Task: estimate the vdW-DF2 result for La2Pt (Pnma).
Answer: N(E) within ~0.4 eV of EF 1.052 states/eV per atom

Task: estimate the SG4 result for Hf2TiPd2Ni2P4 (Pm) (at 8 GPa).
Answer: N(E) within ~0.4 eV of EF 0.319 states/eV per atom

Q: What does LAK give for VW2AlC2 (P63/mmc)?
A: The N(E) within ~0.4 eV of EF is 0.637 states/eV per atom.

Task: estimate the TM result for Au8Mg3 (C2/m).
Answer: N(E) within ~0.4 eV of EF 0.270 states/eV per atom

Task: estimate the TM result for orthorhombic LaMn2Si2N (Cmmm) (under uniaxial strain of +0.5% in the [100] direction).
Answer: N(E) within ~0.4 eV of EF 0.584 states/eV per atom and maximum site-projected spin moment 2.181 μ_B

Q: What does GGA-PBEsol give for tetragonal Ti2FeCu9 (P4/mmm)?
A: The N(E) within ~0.4 eV of EF is 1.311 states/eV per atom, the spin polarisation in the vicinity of the Fermi level is -21.39 % and the maximum site-projected spin moment is 2.674 μ_B.

Task: estimate the vdW-DF-cx result for orthorhombic TiReTe4 (Pmmn).
Answer: N(E) within ~0.4 eV of EF 0.502 states/eV per atom

Q: What does r²SCAN give for orthorhombic Pd5Bi (Cmme) (+2.25% axial strain along [100] at fixed cross-section)?
A: The N(E) within ~0.4 eV of EF is 0.721 states/eV per atom, the energy relative to the unstrained structure is 5.193 meV per atom and the uniaxial stress (+ tensile, − compressive) is 4.310 GPa.

Task: estimate the GGA-PBEsol result for orthorhombic HfTi2Cu4Si4 (Imm2) (+1% isotropic strain within the (010) plane).
Answer: N(E) within ~0.4 eV of EF 0.508 states/eV per atom, energy relative to the unstrained structure 1.927 meV per atom and half-trace of the in-plane stress tensor (compression negative) 2.841 GPa

Q: What does GGA-PBEsol give for Ti5CrMn6 (Immm) (+3% uniaxial strain along [010])?
A: The N(E) within ~0.4 eV of EF is 0.961 states/eV per atom, the energy relative to the unstrained structure is 10.85 meV per atom and the uniaxial stress (+ tensile, − compressive) is 9.057 GPa.

Task: estimate the HSE result for rhombohedral Ge3Bi2Te6 (R3m) (at a pressure of 6 GPa).
Answer: N(E) within ~0.4 eV of EF 0.189 states/eV per atom

Q: What does r²SCAN give for Mn3Co4Ge (Cmcm) (remark: doubtful)?
A: The N(E) within ~0.4 eV of EF is 0.585 states/eV per atom and the spin polarisation in the vicinity of the Fermi level is 52.63 %.

Q: What does vdW-DF2 give for MoRu3NiSi7 (Pmm2)?
A: The N(E) within ~0.4 eV of EF is 0.460 states/eV per atom.

Task: estimate the HSE result for hexagonal Ti3C2Si (P63/mmc) (+2% isotropic strain within the (10-10) plane).
Answer: N(E) within ~0.4 eV of EF 0.258 states/eV per atom, energy relative to the unstrained structure 12.92 meV per atom and half-trace of the in-plane stress tensor (compression negative) 8.514 GPa

Q: What does GGA-PBEsol give for orthorhombic URe2 (Cmcm) (+1% isotropic strain within the (001) plane)?
A: The N(E) within ~0.4 eV of EF is 1.632 states/eV per atom, the energy relative to the unstrained structure is 3.612 meV per atom and the half-trace of the in-plane stress tensor (compression negative) is 3.118 GPa.

Q: What does r²SCAN give for hexagonal Ba5As3 (P63/mcm)?
A: The N(E) within ~0.4 eV of EF is 0.343 states/eV per atom.

Q: What does GGA-PBEsol give for Pb3Ag2Zn2P4 (P-3m1) (on the lattice of Ca3Ag2Zn2P4)?
A: The N(E) within ~0.4 eV of EF is 0.151 states/eV per atom.

Q: What does TM give for monoclinic Ti2ZrMoS8 (P2/m) (under uniaxial strain of -2.25% in the [100] direction)?
A: The N(E) within ~0.4 eV of EF is 0.383 states/eV per atom, the spin polarisation in the vicinity of the Fermi level is 8.66 % and the maximum site-projected spin moment is 0.655 μ_B.

Task: estimate the r²SCAN+D3(BJ) result for trigonal HfSbTe4 (P-3m1) (C2/m ordering, 0% unlike pairs).
Answer: N(E) within ~0.4 eV of EF 0.392 states/eV per atom and relative energy vs. the C2/m ordering with 67% heteroatomic pairs -6.140 meV per atom

Task: estimate the LDA (VWN) result for tetragonal MnFe2Si (P4/mmm) (parallel magnetic moments).
Answer: N(E) within ~0.4 eV of EF 0.812 states/eV per atom, spin polarisation in the vicinity of the Fermi level 73.09 % and maximum site-projected spin moment 2.450 μ_B

Task: estimate the optB88-vdW result for monoclinic IrPd2NiSi4 (Pm).
Answer: N(E) within ~0.4 eV of EF 0.250 states/eV per atom

Q: What does r²SCAN+D3(BJ) give for V2Pt2S6TeSe (P1) (no spin)?
A: The N(E) within ~0.4 eV of EF is 0.454 states/eV per atom and the total energy referenced to the ferromagnetically initialised calculation is 275.3 meV per V atom.

Task: estimate the BEEF-vdW result for monoclinic Sc6PBi5 (C2/m).
Answer: N(E) within ~0.4 eV of EF 0.276 states/eV per atom

Q: What does vdW-DF-cx give for rhombohedral In5B2N5P2 (R3m)?
A: The N(E) within ~0.4 eV of EF is 0.235 states/eV per atom.

Q: What does TASK give for tetragonal HfZrTi2Pd4Cu4In4 (I-42m)?
A: The N(E) within ~0.4 eV of EF is 0.417 states/eV per atom.

Q: What does rev-vdW-DF2 give for SbI5 (P-1) (at 6 GPa)?
A: The N(E) within ~0.4 eV of EF is 0.659 states/eV per atom.

Q: What does GGA-PBEsol give for orthorhombic Nb2MoIr3Co6 (Pmmm) (-1.2% isotropic strain within the (001) plane)?
A: The N(E) within ~0.4 eV of EF is 0.833 states/eV per atom, the maximum site-projected spin moment is 0.000 μ_B, the energy relative to the unstrained structure is 5.568 meV per atom and the half-trace of the in-plane stress tensor (compression negative) is -5.988 GPa.

Task: estimate the GGA-PBEsol result for orthorhombic Ba4NiBiO8 (Cmmm) (under uniaxial strain of +4.5% in the [001] direction).
Answer: N(E) within ~0.4 eV of EF 0.321 states/eV per atom, energy relative to the unstrained structure 13.27 meV per atom and uniaxial stress (+ tensile, − compressive) 5.946 GPa

Task: estimate the MS2 result for AuAg2Sn3 (P63/mmc) (on the lattice of AuCu2Sn3).
Answer: N(E) within ~0.4 eV of EF 0.307 states/eV per atom

Task: estimate the HSEsol result for monoclinic ZnCuAg3 (Cm).
Answer: N(E) within ~0.4 eV of EF 0.227 states/eV per atom

Q: What does optB88-vdW give for triclinic C4N5S3 (P-1)?
A: The N(E) within ~0.4 eV of EF is 0.186 states/eV per atom.

Task: estimate the GGA-PBEsol result for tetragonal Sc6Cu2Ga3Sn (I4mm).
Answer: N(E) within ~0.4 eV of EF 0.720 states/eV per atom